First-principles data

Al2H5F in C2 / r2SCAN / mean distance from H to its 2 nearest neighbours: 1.706 Å / mean distance from F to its 2 nearest neighbours: 1.806 Å